First-principles data

formula  space group  system  method  remark  result
MgSc4Ag  -  (101) film, about 13 Å thick, with Y for the outermost Sc  r2SCAN  -  density of states N(E) averaged over approximately EF ± 0.2 eV 1.448 states/eV per atom
Al3Mn  P4_2/mnm  (100) surface plane, 6.2 Å thick  r2SCAN  -  density of states N(E) averaged over approximately EF ± 0.2 eV 0.444 states/eV per atom; degree of spin polarisation around EF 15.81 %; largest local magnetic moment (spin contribution) 4.052 μ_B
Al2NiNb  P4/mmm  -  r²SCAN+rVV10  -  density of states N(E) averaged over approximately EF ± 0.2 eV 0.425 states/eV per atom; Fermi velocity averaged over the Fermi surface 4.545 10⁵ m/s
CoFe2Mn3  Cmm2  -  PBEsol  -  density of states N(E) averaged over approximately EF ± 0.2 eV 1.591 states/eV per atom; degree of spin polarisation around EF 24.69 %; largest local magnetic moment (spin contribution) 2.141 μ_B
SnCa3  P6_3/m  (10-11) surface plane, 12.4 Å thick  PBEsol+D3(BJ)  -  density of states N(E) averaged over approximately EF ± 0.2 eV 0.625 states/eV per atom
AlCuCa  Pnma  (100) surface plane, 14.0 Å thick  GAM  -  density of states N(E) averaged over approximately EF ± 0.2 eV 0.471 states/eV per atom
V2MoTe6  C2/m  sheet, 2 layers  HSEsol  doubtful  density of states N(E) averaged over approximately EF ± 0.2 eV 0.202 states/eV per atom
La3BiS2  P-3m1  (11-20) surface, 8.6 Å film  LDA (VWN)  -  density of states N(E) averaged over approximately EF ± 0.2 eV 0.675 states/eV per atom
NiScMg  P-62m  (10-10) surface plane, 12.1 Å thick  LDA  -  density of states N(E) averaged over approximately EF ± 0.2 eV 0.898 states/eV per atom
Al2Fe3B2  Cmmm  -  PBEsol  -  density of states N(E) averaged over approximately EF ± 0.2 eV 0.613 states/eV per atom; degree of spin polarisation around EF 12.40 %; VRH shear modulus G 128.9 GPa; VRH Young's modulus 319.4 GPa; largest local magnetic moment (spin contribution) 1.009 μ_B; Voigt-Reuss-Hill Poisson ratio ν_VRH 0.239
Mg5VRh6  Cmmm  (010) surface, 12.9 Å film  N12  -  density of states N(E) averaged over approximately EF ± 0.2 eV 0.466 states/eV per atom
Bi2PdLa  P4/nmm  (100) surface plane, 9.3 Å thick  SCAN+rVV10  -  density of states N(E) averaged over approximately EF ± 0.2 eV 0.596 states/eV per atom